r2SCAN+rVV10 predicts that SnThLa2S3 (Cc) has a magnetic moment of 0.00 μB/atom. r²SCAN gives Bi2CuZr6 (P-62m) a magnetic moment of 0.00 μB/atom. r²SCAN gives Mn5GeSb2 (P2_1/m) (remark: the magnetic order is undecided) a magnetic moment of 0.00 μB/atom. r²SCAN predicts that CuMn3Se4 (R3m) has a magnetic moment of 0.50 μB/atom. PBE gives BiNaK2 (P6_3/mmc) a magnetic moment of 0.00 μB/atom. r²SCAN predicts that BiPbCs (C2/c) has a magnetic moment of 0.00 μB/atom. PBE predicts that Ir7Os4Ta5 (P-42m) has a magnetic moment of 0.00 μB/atom. r²SCAN predicts that SrMo2O7 (Fmm2) has a magnetic moment of 0.00 μB/atom. rev-vdW-DF2 predicts that Rb2NaGaAs2 (Ibam) has a magnetic moment of 0.00 μB/atom. r²SCAN gives Be2PtRh (Fm-3m) a magnetic moment of 0.00 μB/atom. PBE gives Al3Li8As (I-4m2) a magnetic moment of 0.00 μB/atom. r²SCAN gives Zn4Cu2IrRh (P4/mmm) a magnetic moment of 0.00 μB/atom. PBE gives MnCrTi (P4_122) a magnetic moment of 0.00 μB/atom. PBE predicts that MnZnO3 (R-3) has a magnetic moment of 0.00 μB/atom. PBE predicts that YW2B6 (Immm) has a magnetic moment of 0.00 μB/atom. HSE06 gives Rb2HgF4 (I4/mmm) a magnetic moment of 0.00 μB/atom. r2SCAN+U gives HfNiF6 (Fm-3m) a magnetic moment of 0.00 μB/atom. r²SCAN predicts that RhSrO3 (Imma) has a magnetic moment of 0.20 μB/atom. r²SCAN gives PdFeLi2O4 (P-1) a magnetic moment of 0.00 μB/atom. r²SCAN predicts that C15 CaNi2 (Fd-3m) (remark: the magnetic order is undecided) has a magnetic moment of 0.13 μB/atom. PBE gives Be3CuFe2 (P6_3/mmc) a magnetic moment of 0.68 μB/atom. r2SCAN+rVV10 predicts that CsLuI2Cl2 (P2/c) has a magnetic moment of 0.00 μB/atom. r²SCAN gives Mg3PtAu2Al3 (P-62m) a magnetic moment of 0.00 μB/atom. r²SCAN gives MoCu3La4O12 (R3m) (remark: the magnetic order is undecided) a magnetic moment of 0.05 μB/atom. r2SCAN+U gives AlCo2LiO4 (P-42m) a magnetic moment of 0.00 μB/atom. HSEsol predicts that PdC2N2 (Cmmm) has a magnetic moment of 0.00 μB/atom. r²SCAN gives Cd2B2O5 (P-1) a magnetic moment of 0.00 μB/atom. r²SCAN gives TiVSn (Pnma) a magnetic moment of 0.00 μB/atom. PBE predicts that double perovskite La2FeCrO6 (R-3) has a magnetic moment of 0.20 μB/atom. r²SCAN gives Co3Yb (R-3m) a magnetic moment of 1.21 μB/atom. HSE06 gives LaPb2CsF8 (P-3m1) a magnetic moment of 0.00 μB/atom. r²SCAN predicts that TiSc2Si (I-4) has a magnetic moment of 0.00 μB/atom.